Computed values

monoclinic hafnium(IV) oxide (space group P2$_{1}$/c, No. 14), Sn substituting for Hf next to Ta substituting for Hf, total spin moment of 1 μB in the -2 charge state and 2 μB in the -3 charge state by HISS + one-dimensional multiphonon theory with HSE06 coupling (remark: the pair isn't bound at some charges; depends on where the coupling is taken; such values missed their lab check badly, and real capture can be far faster) → electron capture cross section by direct multiphonon emission at 300 K for the defect in charge state -2 5.6e-21 cm²
decomposition CH$_{3}$OH* → CH$_{3}$* + OH* at 1.9 (EtCp) nm⁻² precoverage on Rh(111), surface cell area 1.57 nm² by optB88-vdW//rev-vdW-DF2 (remark: not checked against measurements) → energy change of the surface reaction, each species adsorbed on its own -0.13 eV
intermediate in the aqueous oxidation of the Ge-Si bond of Ge(OH)$_{3}$-SiH$_{3}$ (a cluster model of SiGe) by ClO⁻, 3 further explicit waters, etchant at 1 mol/L, multistep oxidation; at this point: with the bond whole by B3LYP-D4/C-PCM → Ge(central)–Si(leaving) bond length 2.473 Å
Ga$_{2}$O$_{3}$ in the amorphous phase, H atom (of a hydroxyl; nearest O at 0.983 and 1.81 Å; its O has Ga at 1.87 Å (which has 4 O), Ga at 1.98 Å (5 O)) at interstitial H (charge +1; as a hydroxyl; nearest metals Ga at 2.4 Å, Ga at 2.5 Å, Ga at 2.8 Å, Ga at 3.0 Å and Ga at 3.1 Å) by HSE06 on r²SCAN geometries (remark: such values missed their lab check, which had only other elements; a learned potential made the glass; includes a lasting rearrangement of the glass) → ²H quadrupole coupling constant C_Q 0.238 MHz, quadrupolar asymmetry parameter η$_{Q}$ 0.07
saddle point for O migration into the Al/Ru-terminated (110) surface of RuAl, θ_O = 1.3 atoms/nm², between the lowest surface minimum and the lowest subsurface minimum at depth ≤ 2.15 Å by rev-vdW-DF2 → height of O relative to the top atomic plane of the clean surface -0.67 Å, shortest d(O–Al) 1.83 Å, shortest d(O–Ru) 2.13 Å, net Bader charge of O -1.44 e
CuInP$_{2}$Se$_{6}$ monolayer, CuInP$_{2}$S$_{6}$ structure type, biaxial strain ε = +1%, zero polar displacement, lattice fixed to that of the polar phase by r²SCAN+rVV10 (remark: not checked against measurements) → energy difference ΔE vs. the polar structure 144.55 meV per 10-atom cell
wurtzite aluminium nitride, Be substituting for Al next to Zr substituting for Al, energetically preferred configuration in each charge state by HSE06 hybrid DFT (remark: not checked against measurements) → relaxation volume in charge state 0 3.4 Å³, dE_f/dε for biaxial strain in the (001) plane, tension positive, q = 0 -151 meV/%, lowest slope of formation energy vs. tensile strain among defect orientations, uniaxial stress along [100], charge 0 -55 meV/%, highest slope of formation energy vs. tensile strain among defect orientations, uniaxial stress along [100], charge 0 -51 meV/%
tetragonal (P42/nmc) ZrO2 with Na on 6.25% of the cation sites and compensating vacancies on 4.69% of the O sites, stress-free, one quasi-random Zr30Na2O61 cell by r2SCAN meta-GGA (remark: the same calculation in r2SCAN+rVV10 missed its lab check; the tetragonal cell is distorted, and is tetragonal only on average) → one third of the trace of the static dielectric tensor at fixed strain 35.8, lowest principal static κ at fixed strain 22.9, middle eigenvalue of the static dielectric tensor at fixed strain 35.9, highest principal static relative permittivity at constant strain 48.6
zircon-type hafnium(IV) silicate, F substituting for O next to Y substituting for Hf, charge -1, spin 1/2, about Cs symmetry, nucleus: Si with 3 O at 1.63 to 1.64 Å and 1 F at 1.95 Å, with the most spin by HSE06 hybrid DFT (remark: this charge is never the stable one; the isotropic part lacks core polarization) → ²⁹Si Fermi contact term -628 MHz, silicon-29 dipolar hyperfine coupling constant (A∥ − A$_{iso}$)/2 -39.7 MHz
SiH2Cl2 adsorbed on Si-terminated tetragonal WSi2(112) precovered with 12.9 O per nm², 1.24 nm² cell by RPBE//rev-vdW-DF2 (remark: the same calculation in rev-vdW-DF2 missed its lab check on clean surfaces; the surface itself rearranges; may include a further rebuilding of the surface) → adsorption energy ΔE$_{ads}$ (exothermic negative) 0.25 eV, change in adsorption energy relative to the clean surface (positive = weaker binding) 0.08 eV
CH$_{2}$ adsorbed on the CH$_{3}$-precovered (7.9 nm⁻²), Al/Rh-terminated RhAl(110) surface, surface cell area 1.01 nm² by r²SCAN+rVV10//rev-vdW-DF2 (remark: the same calculation in rev-vdW-DF2 missed its lab check on clean surfaces) → ΔE$_{form}$ (ref. CH$_{4}$(g) and H$_{2}$(g)) 1.72 eV, change in adsorption energy relative to the clean surface (positive = weaker binding) 0.38 eV
gas-phase formation of TaH$_{2}$Br$_{3}$ and HBr from TaHBr$_{4}$ and H$_{2}$ by protonolysis by ωB97M-V//ωB97X-D3(BJ) (remark: this method missed its lab check on transition metals' reaction enthalpies) → enthalpy change of the reaction at 298 K 125.0 kJ mol⁻¹, reaction Gibbs energy Δ$_{r}$G at 100 °C and 1 bar 113.2 kJ mol⁻¹, reaction Gibbs energy Δ$_{r}$G at 200 °C and 1 bar 110.0 kJ mol⁻¹, reaction Gibbs energy Δ$_{r}$G at 300 °C and 1 bar 107.0 kJ mol⁻¹, reaction Gibbs energy Δ$_{r}$G at 400 °C and 1 bar 104.0 kJ mol⁻¹
C (space group Fd-3m), Mg on C's site next to a vacancy of C, net spin 0 μB at charge 0 and 1 μB at charge -1, in a metastable form at charge -1 by HSE06 hybrid DFT (remark: may be a broken-symmetry spin state) → charge-state transition level (0/-) referenced to the VBM 2.38 eV, charge-state transition level (0/-) under the CBM 2.92 eV
a-In-Zn-O (cation ratio In:Zn = 5:1), O atom (neighbours In at 2.02 Å (which has 5 O), In at 2.09 Å (5 O), In at 2.10 Å (3 O); 2.88 Å from the defect) at an O vacancy (charge 0; the missing O was bonded to 1 In and 2 Zn; nearest metals In at 1.7 Å, Zn at 1.7 Å, Zn at 2.6 Å, In at 3.5 Å and In at 3.6 Å), 1 eV smearing, energy calibration from the experimental ZnO peak position by r²SCAN with half a core hole (remark: such values missed their lab check; a learned potential made the glass) → oxygen K-edge photoabsorption onset (defined by σ reaching 0.25 Mb) 531.14 eV, O K-edge XAS intensity-weighted average energy (IWAE, 528–548 eV) 538.40 eV, position of the 1st of 4 absorption peaks at the O K edge 534.4 eV, position of the 2nd of 4 oxygen K-edge absorption peaks 537.9 eV, O K-edge XANES peak position (peak 3 of 4) 540.3 eV, position of the 4th of 4 absorption peaks at the O K edge 546.6 eV
bixbyite diindium trioxide, C substituting for O next to Mo substituting for In, charge +1, on the In site with 6 O at 2.13 to 2.23 Å, atom: Mo with 1 C at 1.78 Å and 5 O at 1.95 to 2.43 Å, part of the defect by r2SCAN meta-GGA → ground-state partial charge on molybdenum from Bader analysis 2.26 e
gallium monoarsenide (space group F$\bar{4}$3m, No. 216), interstitial Li atom at a coherent twin interface on the (111) plane, rotation twin, charge state +1, relative to its most stable bulk site on the lower-energy side of the polar boundary by r²SCAN (VASP) (remark: not checked against measurements; uncertain by about 0.005 eV from the potential step across the fault) → E$_{seg}$ (0.0 Å from the fault midplane, coordinated by 3 As + 3 Ga) -0.014 eV, relative energy of the site coordinated by 1 As and 1 Ga atoms, 0.1 Å from the fault centre towards the cation-terminated face 0.485 eV, site energy E$_{site}$ for a position adjacent to 3 As and 3 Ga, offset 1.7 Å from the middle of the fault toward the anion-polar face 0.516 eV, relative energy of the site coordinated by 4 Ga and 6 As atoms, 2.9 Å from the fault centre towards the cation-terminated face 0.121 eV, site energy at 2.9 Å from the fault center toward the anion face, next to 4 As -0.014 eV, site energy E$_{site}$ for a position adjacent to 4 Ga and 6 As, offset 3.7 Å from the middle of the fault toward the anion-polar face 0.129 eV
a-InGaZnO (In:Ga:Zn = 1:4:1), O atom (of a hydroxyl; neighbours Ga at 1.91 Å (which has 4 O), Ga at 1.98 Å (4 O); H at 0.988 Å; 0.99 Å from the defect) at interstitial H (charge -1; as a hydroxyl; nearest metals Ga at 2.5 Å, Ga at 2.5 Å, Ga at 2.7 Å, Ga at 2.9 Å and Zn at 2.9 Å) by LAK ΔSCF on r²SCAN geometries (remark: a learned potential made the glass; metals trap two of the electrons, and in HSE06 such forms are almost never as stable as charge +1; includes a lasting rearrangement of the glass; without the cell's charged background, about 0.2 eV higher per unit of positive charge) → O 1s core-level shift (CLS) from the mean O binding energy in the pristine film 1.25 eV
the reaction HCOOH* → HCOO* + H* on Mo(110) precovered with 10.7 CO per nm², 1.12 nm² cell by RPBE//rev-vdW-DF2 (remark: not checked against measurements) → energy change of the surface reaction, each species adsorbed on its own -0.57 eV
Ga atom occupying an Zr site in amorphous Ru$_{50}$Zr$_{50}$, mean value over the sites sampled by RPBE on r²SCAN geometries (remark: not checked against measurements; a learned potential made the glass; only 1 site gave a value) → E$_{sub}$ (vs. bulk Ga and bulk Zr) 0.65 eV
amorphous In-Ga-Zn oxide (In:Ga:Zn = 3:2:1), O atom (bonded to 3 In and 1 Ga; 3.64 Å from the defect) at an O vacancy (charge +2; the missing O was bonded to 3 In and 1 Ga; nearest metals In at 2.3 Å, In at 2.4 Å, Ga at 2.4 Å, In at 2.5 Å and Ga at 3.7 Å) by LAK on r²SCAN geometries (remark: such values missed their lab check; a learned potential made the glass) → C_Q(¹⁷O) 4.11 MHz
the reaction TaCp2N* → TaCpN* + (Cp)* on N-terminated ε-TaN(10-11) by r²SCAN+rVV10//rev-vdW-DF2 (remark: this method puts whole depositions too far uphill; an adsorbate's ring lies on the surface, and has nearly left its metal) → energy change of the surface reaction, each species adsorbed on its own -0.80 eV
1T-TiS$_{2}$ monolayer, free-standing, with one top-side S point vacancy and one Hf atom, saddle-point geometry for through-sheet diffusion by r²SCAN+rVV10 → signed height from the midplane of the layer, positive above 0.57 Å, net Bader charge of Hf 1.86 e, site-projected moment of Hf (Hirshfeld scheme) 0.01 μB, total spin magnetic moment 4 μB, distance of closest approach between Hf and S atoms 2.42 Å, distance of closest approach between Hf and Ti atoms 2.67 Å
Al(N(CH$_{3}$)$_{2}$)(CH$_{3}$O)* → Al(CH$_{3}$O)* + N(CH$_{3}$)$_{2}$* on the Al-terminated D0_23-ZrAl$_{3}$(110) surface by harmonic transition-state theory on r²SCAN+rVV10//rev-vdW-DF2 (remark: the same calculation in rev-vdW-DF2 missed its lab check on barriers) → lg(k$_{fwd}$/s⁻¹) at 200 °C 3.1, lg(k$_{fwd}$/s⁻¹) at 300 °C 4.9, lg(k$_{fwd}$/s⁻¹) at 400 °C 6.2, log10 of the site-normalized backward rate constant in s⁻¹ at unit coverages, 300 °C 4.9
the fourth transition state in the aqueous cleavage of the Si-Si bond of SiF3-Si(SiH3)(GeH3)2 (a cluster model of SiGe) by HF2⁻, 3 further explicit waters, etchant at 1 mol/L, associative path; at this point: Si-O forms and H transfer by B3LYP-D4/C-PCM → Si(central)–Si(leaving) bond length 4.989 Å, modulus of the imaginary frequency ω$_{i}$ 72 cm-1, incipient Si–O bond length 3.102 Å, angle θ between the incipient bond and the bond to the leaving group (LG) 40 deg